DFT results

Task: estimate the HSE result for the C_O-Li_i complex in low quartz (silicon dioxide) (charge 0, spin 1/2, about C1 symmetry, nucleus: O with 2 Si at 1.61 to 1.62 Å, 2.8 Å from the atom with the most spin).
Answer: isotropic ¹⁷O hyperfine constant A_iso -3.60 MHz, anisotropic ¹⁷O hyperfine coupling constant b (A∥ = a + 2b) -4.89 MHz, electric quadrupole interaction constant eQV_zz/h of O-17 -5.23 MHz, EFG asymmetry (Vxx − Vyy)/Vzz 0.31, atomic spin population (Voronoi partitioning) 0.027 electrons and l = 0 projected spin population in the atom's PAW sphere 0.001 electrons

Q: What does rev-vdW-DF2//r2SCAN+rVV10 give for W(110) precovered with 0.5 ML O in threefold hollow sites (2×1), with 3.5 F/nm² then adsorbed (lateral cell area of 1.13 nm²) (remark: r2SCAN+rVV10 missed its lab check on level shifts)?
A: The electronic work function is 5.62 eV and the shift in work function (ΔΦ) caused by the surface modification is 0.35 eV.